First-principles data

Ba3ZnIrO6 (space group C2/c) / r2SCAN / phonon free energy at 50 K: 47 meV/atom / phonon free energy at 100 K: 44 meV/atom / phonon free energy at 200 K: 29 meV/atom / phonon free energy at 298 K: 5 meV/atom / phonon free energy at 600 K: -108 meV/atom / phonon free energy at 1000 K: -315 meV/atom
Sc3S4 (space group C2/m, No. 12) / r2SCAN / phonon free energy at 50 K: 43 meV/atom / phonon free energy at 100 K: 41 meV/atom / phonon free energy at 200 K: 29 meV/atom / phonon free energy at 298 K: 8 meV/atom / phonon free energy at 600 K: -99 meV/atom / phonon free energy at 1000 K: -300 meV/atom
Sc2(HPO3)3 (space group P63/m, No. 176) / r2SCAN / phonon free energy at 50 K: 120 meV/atom / phonon free energy at 100 K: 119 meV/atom / phonon free energy at 200 K: 111 meV/atom / phonon free energy at 298 K: 98 meV/atom / phonon free energy at 600 K: 29 meV/atom / phonon free energy at 1000 K: -110 meV/atom
InGaAs2 (space group I-42d) / r2SCAN+rVV10 / phonon free energy at 50 K: 30 meV/atom / phonon free energy at 100 K: 25 meV/atom / phonon free energy at 200 K: 4 meV/atom / phonon free energy at 298 K: -27 meV/atom / phonon free energy at 600 K: -167 meV/atom / phonon free energy at 1000 K: -411 meV/atom
MnGaB (space group Cmmm, No. 65) / r2SCAN / phonon free energy at 50 K: 60 meV/atom / phonon free energy at 100 K: 58 meV/atom / phonon free energy at 200 K: 47 meV/atom / phonon free energy at 298 K: 27 meV/atom / phonon free energy at 600 K: -70 meV/atom / phonon free energy at 1000 K: -255 meV/atom
GaAlO3 (space group R32, No. 155) / r2SCAN / phonon free energy at 50 K: 82 meV/atom / phonon free energy at 100 K: 82 meV/atom / phonon free energy at 200 K: 77 meV/atom / phonon free energy at 298 K: 66 meV/atom / phonon free energy at 600 K: 1 meV/atom / phonon free energy at 1000 K: -139 meV/atom
PbSb2O6-type strontium metaantimonate (space group P-31m, No. 162) / r2SCAN / phonon free energy at 50 K: 70 meV/atom / phonon free energy at 100 K: 68 meV/atom / phonon free energy at 200 K: 59 meV/atom / phonon free energy at 298 K: 43 meV/atom / phonon free energy at 600 K: -42 meV/atom / phonon free energy at 1000 K: -210 meV/atom
Ag2Cr2TiS6 (space group P-31m, No. 162) / r2SCAN / phonon free energy at 50 K: 37 meV/atom / phonon free energy at 100 K: 32 meV/atom / phonon free energy at 200 K: 14 meV/atom / phonon free energy at 298 K: -14 meV/atom / phonon free energy at 600 K: -143 meV/atom / phonon free energy at 1000 K: -372 meV/atom